Simulation summary

| formula | space group | case | theory | WF [eV] | experiment |
|---|---|---|---|---|---|
| chromium diboride (CrB2) | P63/mmc, #194 | (11-20) face, no spin | DFT-r2SCAN | 3.57 | CrB2 (P6/mmm): work function 3.2 eV (298 K) |
| Hf2IrAl3 | P21/m, #11 | (20-1) face | DFT-r2SCAN | 3.79 | - |
| Sc2SCl2 | P-3m1, #164 | (0001) face | r²SCAN+rVV10 | 4.06 | - |
| ReMn2B | Cmcm, #63 | (023) face | DFT-r2SCAN | 4.66 | - |
| hafnium nitride (HfN) | P63/mmc, #194 | (10-12) face | DFT-r2SCAN | 3.59 | HfN (Fm-3m): work function 3.7 eV |
| TiTc2Se | P4/nmm, #129 | (001) face | DFT-r2SCAN | 4.42 | - |
| In8Hf2O15 | C2/c | (110) surface | DFT-r2SCAN | 4.79 | - |
| Ta3Ge | Cmcm, #63 | (131) face | DFT-r2SCAN | 4.19 | - |
| VW | Pm-3m, #221 | (210) face | DFT-r2SCAN | 4.23 | - |
| Sn2SbTe3 | P-3m1 | (10-10) surface | DFT-r2SCAN | 4.44 | - |
| Rb3Au7 | Cmmm, #65 | (111) face | DFT-r2SCAN | 3.13 | - |
| Y3InC2 | Cmcm, #63 | (130) face | DFT-r2SCAN | 3.23 | - |
| Fe5CoB2 | Pmmm, #47 | (017) face | DFT-r2SCAN | 4.80 | - |
| BaSnS | P4/nmm, #129 | (112) face | r²SCAN+rVV10 | 2.95 | - |
| InNb3S6 | P6322, #182 | (0001) face | DFT-r2SCAN | 4.72 | - |
| Lu3SnSe2 | Immm, #71 | (130) face | DFT-r2SCAN | 3.33 | - |
| KTaSe3 | P63/mmc | (21-30) surface | r²SCAN+rVV10 | 5.23 | - |
| TbScSe2 | P-3m1, #164 | (20-21) face | DFT-r2SCAN | 3.46 | - |
| Sc2Rh6B | Fm-3m | (110) surface | DFT-r2SCAN | 4.20 | - |
| SmNiB4 | Cmmm, #65 | (111) face, no spin | DFT-r2SCAN | 3.78 | - |
| BaCaHg4 | P6/mmm | (10-13) surface | DFT-r2SCAN | 2.92 | - |
| Sc2Ru3Si | P63/mmc, #194 | (10-12) face | DFT-r2SCAN | 3.60 | - |
| BaLaN4 | C2, #5 | (20-3) face | DFT-r2SCAN | 2.17 | - |
| HfZrBe4 | P6/mmm, #191 | (10-12) face | DFT-PBEsol | 3.93 | - |
| ScTi2B6 | P6/mmm, #191 | (11-21) face | DFT-r2SCAN | 4.18 | - |
| Sr6Ge5N2 | Pmmn, #59 | (012) face | r²SCAN+rVV10 | 2.69 | - |
| BaMgAg4 | Cmmm, #65 | (201) face | DFT-r2SCAN | 2.99 | - |
| CaNiC | P42/mmc, #131 | (101) face | DFT-r2SCAN | 3.49 | - |
| Zr2Mo2C3 | C2/m, #12 | (001) face | DFT-r2SCAN | 4.00 | - |
| Cu3Se4 | R-3m, #166 | (01-15) face | r²SCAN+rVV10 | 5.29 | - |
| Nb3Ag | Pm-3n, #223 | (111) face | r²SCAN+rVV10 | 3.94 | - |
| ScMo2B4P | P-6m2 | (0001) surface | DFT-r2SCAN | 5.54 | - |